Computed values

Task: estimate the r2SCAN result for the Va_{C}–S_{C} pair in 4H-silicon carbide (4H structure, charge state 0, defect point group C1) (remark: the structure may be metastable in r2SCAN).
Answer: interatomic distance d_S–Si from the defect S, averaged over 3 adjacent Si atoms 2.165 Å and total spin moment m_spin 0 Bohr magnetons